DFT results

With r2SCAN, we obtain for a neutral Nb-on-Ti antisite (site 2 of 2) in Ti4TaNb3C8 (space group C2/m) (48-atom cell, from the pure elements) a ΔE_f of 0.79 eV.

Calculations on a neutral missing La atom (v_La) in MgLa3O (space group Pm-3m, #221) (40-atom cell, from the pure elements) with r²SCAN+SOC (remark: doubtful: it includes the strain energy of another functional's geometry) yield a ΔE_f of 1.70 eV.

Calculations on TiCoAl (space group I4mm, #107) with HSE06 yield an average DOS within approximately ±0.4 eV of the Fermi level of 0.605 states/eV per atom.

With PBEsol, we obtain for the (001) surface of Au6CuIn2 (space group P42/mnm) (4.0 Å film) a WF of 4.22 eV.

With mBEEF, we obtain for a neutral Pd-on-Sn antisite defect (Pd_Sn) in FePd9Sn2 (space group P4/mmm, #123) (24-atom cell, from the pure elements) (remark: doubtful: it includes the strain energy of another functional's geometry) a ΔE_f of 2.11 eV.

With rev-vdW-DF2, we obtain for a S dopant on a Te site (S_Te) (site 1 of 3) in Pt3PdTe8 (space group C2/m, #12) (1 in 24) an average DOS within approximately ±0.4 eV of the Fermi level of 0.400 states/eV per atom.

Calculations on a Cd dopant on a Mn site (Cd_Mn) in Cs2MnF5 (space group P4/mmm, #123) (1 in 4) with r²SCAN+rVV10 (remark: not the ground state) yield a total magnetic moment per cell of 11 Bohr magnetons and a maximum spin magnetic moment on a single atom of 3.279 Bohr magnetons.

With PBEsol, we obtain for Zn3Cd5Hg2Se2Te8 (space group Pm) a V/N of 30.9 Å^3/atom.

Calculations on a 2D form of MgCdI4 (space group P2/m, #10) (2 layers) with PBEsol+D3(BJ) yield an electron affinity χ of 4.20 eV.

With PBEsol, we obtain for the RuCo2Ni2Al5(110) surface (space group P4mm, #99) (4.1 Å film) a surface energy γ of 2.25 J/m².

Calculations on a Ti dopant on a W site (Ti_W) in BaW4O12 (space group Im-3m, #229) (1 in 8) with HSE06 yield an average DOS within approximately ±0.4 eV of the Fermi level of 0.103 states/eV per atom.

Calculations on a Se dopant on an Ag site (Se_Ag) in chalcopyrite AgGaS2 (space group I-42d, #122) (1 in 8) with PBEsol yield a total magnetic moment per cell of 1 Bohr magnetons and a maximum spin magnetic moment on a single atom of 0.256 Bohr magnetons.

With HSE12s, we obtain for the PdNi2InSb(11-20) surface (space group P3m1, #156) (4.2 Å film) (remark: doubtful: it includes the strain energy of another functional's geometry) a surface energy γ of 1.15 J/m².

Calculations on Mg3Pd (space group P63/mmc, #194) with HSE06 (remark: doubtful: it includes the strain energy of another functional's geometry) yield a formation enthalpy of -0.47 eV per atom.

Calculations on Ge at a substitutional site (Ge_Fe) in austenite (Fe) (1 in 27) with AM05 (remark: doubtful) yield a total magnetic moment per cell of 65.96 Bohr magnetons.

Calculations on a 2D form of Sn2PtS4Se2 (space group Cm, #8) (2 layers) with r²SCAN-L yield a computed bandgap of 1.13 eV.